Computed values

- ordered InSe0.5S0.5, 2D form: LDA (remark: doubtful) ionization potential 6.47 eV
- Al1 Co4 W1 (space group F-43m): PBE net magnetic moment 0.21 μB per atom
- B4 Ta3 V1 (space group Pm): PET-OMat-S (machine-learned potential) (remark: without LO-TO splitting) highest zone-center phonon frequency 662 cm⁻¹
- ordered Ge0.75Si0.25 (space group P3m1): LDA lowest optical phonon at the zone centre (negative if imaginary) 53.33 cm⁻¹